Calculated properties

When the reaction O-H* + HfCp(OMe)3 → O-Hf(C5H5)(OMe)2* + MeOH (HfCp(OMe)3 = (cyclopentadienyl)trimethoxohafnium) on methylated amorphous SiO2 (a model of SiOCH), with 2.8 Si-CH3 and 1.4 OH per nm² (1.45 nm² cell) is calculated with HSE06-D3(BJ)//r2SCAN+rVV10 (remark: r2SCAN+rVV10 missed its lab check on barriers; one patch of a glass that a learned potential made; the slab may have a lower form), the ΔE‡ (from the adsorbed state) is 0.30 eV and the ETS relative to the separated reactants is -0.84 eV. When the reaction H2O(g) → OH* + H* (dissociative adsorption) at two bonded surface atoms (bare Si and bare Si) on otherwise hydrogen-terminated Si(110) surface (1.25 nm² simulation cell) is calculated with r2SCAN+rVV10 (remark: this method missed its lab check on barriers), the transition-state energy relative to the adsorbed state is 0.52 eV, the ETS relative to separated reactants is -0.44 eV and the activation energy for the back reaction is 2.47 eV.